| formula | space group | theory | formation energy [eV/atom] |
|---|---|---|---|
| vanadium nickel gallium carbide V$_{4}$NiGaC$_{2}$ | P$\bar{6}$m2, #187 | DFT-r2SCAN | -0.50 |